DFT results

DFT (PBE) predicts that the neutral point defect Ge$_{Si}$ (site 2 of 6) in Si$_{6}$CGe$_{5}$ [No. 156] (periodic cell with 36 atoms) has an electronic density of states near the Fermi level (within about 0.4 eV) of 0.084 states/eV per atom.
DFT (PBEsol) gives a neutral Ni-on-Co antisite in CoNi [R-3m] (32-atom cell, Co-rich) a formation energy E$_{f}$ of -0.07 eV.
PET-OMAD-S (machine-learned potential) predicts that PbCaH4 [Pmn21] has a formation energy per atom of -0.09 eV per atom.
RPBE gives ordered In$_{0.5}$Ga$_{0.5}$AlO$_{3}$ [No. 146] a V/N of 10.4 Å3/atom.